formula	symmetry	theory	ΔHf [eV atom⁻¹]
tetragonal Mo1 Pd1 Ta1 Ti1	P4mm, #99	RPA@r2SCAN	-0.30